Calculated properties

formula & space group & case & functional & remark & result \\
\hline
p(2×2)-O/Ir(111) (0.25 ML, fcc hollow) & - & O atom (in C10H10Co2O4; bonded to C; O-C 1.15 Å; one of 2 alike) of reacted dicobalt hexacarbonyl tert-butylacetylene (split into C10H10Co2O4 (on Ir), CO (on Ir and O) and CO2 (with O from the slab, with no bond to the surface)), coverage 0.98 per nm² & r2SCAN ΔSCF on r2SCAN+rVV10 geometries & not checked against measurements; other products may be lower & core-level O 1s binding-energy shift (relative to O bonded to C in gaseous CCTBA, after adding the adsorbate-free surface's work function) -1.81 eV; initial-state part of the O 1s shift (relative to O bonded to C in gaseous CCTBA, after adding the adsorbate-free surface's work function) 0.46 eV; final-state (screening) part of the O 1s shift (relative to O bonded to C in gaseous CCTBA, after adding the adsorbate-free surface's work function) -2.27 eV \\
iPrOH adsorbed on Si0.5Ge0.5(100), with OH on each dimer's Si and H on its Ge, on alternate sides of the row & - & coverage 0.82 per nm², intact & r2SCAN+rVV10 & one random arrangement of the alloy & sum of the net atomic Bader charges over the adsorbate 0.01 e; adsorption-induced vacuum level shift -0.19 eV \\
isolated system of one neutral iron atom and one neutral tin atom & - & lowest electronic state found, spin-unrestricted & scalar-relativistic ωB97M-V & unlike r2SCAN's & difference between the numbers of majority- and minority-spin electrons at 0.3 Å 2; difference between the numbers of majority- and minority-spin electrons at 0.5 Å 0.00; difference between the numbers of majority- and minority-spin electrons at 0.7 Å 0.00; difference between the numbers of majority- and minority-spin electrons at 1 Å 2; difference between the numbers of majority- and minority-spin electrons at 1.2 Å 2 \\
hydrogenated a-SiCN containing 39 atom % H (Si$_{36}$N$_{22}$C$_{28}$H$_{54}$ supercell) & - & reaction Si-H + HCl → Si-Cl + H2 of one molecule with one Si-H bond, lowest found in a search over such bonds & PBE0-D3(BJ) on r2SCAN+rVV10 geometries & barely checked against measurements; the glass is a bond-switching model; probably about 0.2 eV too low, to judge by coupled cluster on molecules & energy of the transition state with respect to the separated reactants (free molecule and glass) 0.57 eV \\
O-covered Rh(100) at a coverage of 10.5 O atoms/nm², starting from the clean surface & - & reaction O(g) → O(surface), 1.15 nm² cell & rev-vdW-DF2//r2SCAN+rVV10 & r2SCAN+rVV10 missed its lab check; a rebuilt layer, which a real surface needn't reach & average reaction energy from zero to this coverage -4.90 eV \\
amorphous Si$_{3}$N$_{4}$ with 4.3×10¹⁴ cm⁻² NH$_{2}$ and 4.3×10¹⁴ cm⁻² NH & - & reaction [C4H10O3Si]H* + Hf(NMe2)4 → [C4H10O3Si]Hf(NMe2)3* + HNMe2 (Hf(NMe2)4 = tetrakis(dimethylamido)hafnium) at a full inhibitor layer of butyltrihydroxysilane (bound by Si(nBu)(OH)3 + NH2* → SiC4H11O3* + NH3; 3.4 per nm²), less one molecule per cell,, 1.16 nm² cell & ωB97M-V//r2SCAN+rVV10 & not checked against measurements; an unconfirmed saddle; its edge-sharing tetrahedra may be unusually reactive; one patch of a glass that a learned potential made; the reference layer relaxed to a lower form; the slab has a lower form & ΔE‡ relative to the separated reactants -1.24 eV; E$_{a}$ from the adsorbed state 0.13 eV \\
4H-SiC & No. 186 & Tc replacing Si, in its lowest form at each charge & HSE06 & not checked against measurements & change in defect formation energy at -1.5% volumetric strain under hydrostatic deformation, charge state 0 134 meV; change in defect formation energy at +1.5% volumetric strain under hydrostatic deformation, charge state 0 -130 meV; change in defect formation energy at -2% biaxial strain in the (001) plane for charge state 0 367 meV; change in defect formation energy at +2% biaxial strain in the (001) plane for charge state 0 -366 meV; E$_{form}$(ε = -1%) − E$_{form}$(ε = 0), uniaxial σ ∥ [100], q = 0, lowest-energy orientation 56 meV; E$_{form}$(ε = +1%) − E$_{form}$(ε = 0), uniaxial σ ∥ [100], q = 0, lowest-energy orientation -83 meV \\
gas-phase reaction Ni(EtCp)2 → Ni(EtCp)(CH3) + cyclo[C(CH2)CHCHCHCH] & - & - & transition-state theory on ωB97M-V//PBE0-D3(BJ) with Lindemann falloff & this method missed its lab check on main-group rates; a bond opens before this saddle, over an unknown barrier & log k upper limit (base 10, k in s⁻¹) at 300 °C and 100 Pa N$_{2}$ -12.5 \\
polar orthorhombic Hf$_{0.5}$Zr$_{0.5}$O$_{2}$ (space group 29) with cation-site Gd at 6.25% and compensating O vacancies on 1.56% of the O sublattice & - & (001) film at -3% biaxial strain, one quasi-random Hf15Zr15Gd2O63 cell & HSE06 on r2SCAN+rVV10 geometries & not checked against measurements; 4f levels left out & computed energy gap (counting any defect levels) 4.89 eV \\
amorphous InGaZnO4 of low density (5.53 g/cm³) & - & O atom (neighbours Ga at 1.85 Å (which has 4 O), Ga at 1.88 Å (4 O), Ga at 1.93 Å (4 O)), defect-free, quenched sample 3, 1 eV broadening, energy scale calibrated to ZnO's measured peak & r2SCAN with half a core hole & not checked against measurements; a learned potential made the glass & σ$_{peak}$ (O K-edge absorption, 1st of 3 peaks) 0.89 Mb; O K-edge absorption cross section at the 2nd of 3 peaks 0.91 Mb; σ$_{peak}$ (O K-edge XAS, peak 3 of 3) 1.38 Mb \\
SiBrCl3 adsorbed on Si-terminated ZrSi2(021) (axes c < a < b) & - & - & optB88-vdW//rev-vdW-DF2 & the same calculation in rev-vdW-DF2 missed its lab check on binding energies & ΔG$_{ads}$ (harmonic approximation, 200 °C, 10 Pa) 0.75 eV; ΔG$_{ads}$ (harmonic approximation, 300 °C, 10 Pa) 0.99 eV; ΔG$_{ads}$ (harmonic approximation, 400 °C, 10 Pa) 1.24 eV \\
interstitial H in amorphous In-Ga-Zn oxide (In:Ga:Zn = 4:2:3) & - & 24 sampled sites that can trap electrons, Fermi level at the conduction band minimum & HSE06 & a learned potential made the glass & percentage of sites favoring the +1 charge state energetically 100 % \\